DFT results

HfO2 (space group P42/nmc), In substituting for Hf, 1 in 8 by DFT-PBE => largest local magnetic moment (spin contribution) 0.063 Bohr magnetons